3R-CuInO2, Rh substituting for In, substitution level 1/7; DFT-PBEsol; energy of substitution: 1.98 eV
In4Al3P4As3 [Cm], Se substituting for As (site 2 of 3), 1 in 9; SCAN+rVV10 (remark: doubtful: it includes the strain energy of another functional's geometry); energy of substitution: 0.41 eV
γ2-Mn5Al8 [R3m], W substituting for Mn (next to 7 Al and 5 Mn), substitution level 1/10; DFT-HSE06 (remark: doubtful: it includes the strain energy of another functional's geometry); energy of substitution: -0.39 eV
In3Ga2N5 [Cm], S substituting for N (site 2 of 5), 1 in 15; PBEsol+D3 (remark: doubtful: it includes the strain energy of another functional's geometry); energy of substitution: 0.19 eV
Zr5Ni4Al [P4/m], Nb substituting for Zr (4-fold site), substitution level 1/15; SevenNet-l3i5 (machine-learned potential); energy of substitution: 0.47 eV
Hg2Zn2STe3 [Cm], Cd substituting for Zn (next to 4 Te), substitution level 1/8; r2SCAN+D3(BJ) (remark: doubtful: it includes the strain energy of another functional's geometry); energy of substitution: 0.19 eV
C15 NbCr2, Fe substituting for Cr, substitution level 1/16; rMS-RPBEl; energy of substitution: -0.02 eV
Ba7In3O2 [P2/m], La substituting for Ba (site 3 of 4), substitution level 1/14; vdW-DF-C09 (remark: doubtful: it includes the strain energy of another functional's geometry); energy of substitution: -0.10 eV
Pt5Se6Te4 [P-1], Br substituting for Se (site 2 of 3), 1 in 12; BEEF-vdW (remark: doubtful: it includes the strain energy of another functional's geometry); energy of substitution: 0.36 eV
MgSc6SnN8 [P-42m], Bi substituting for Sn, substitution level 1/4; DFT-HSE06 (remark: doubtful: it includes the strain energy of another functional's geometry); energy of substitution: 2.62 eV
hexagonal La2O3 [P-3m1], Sc substituting for La, 1 in 18; BLYP; energy of substitution: 0.11 eV
HfZr2SnSe8 [P-3m1], In substituting for Hf, 1 in 4; vdW-DF3-opt2; energy of substitution: 3.69 eV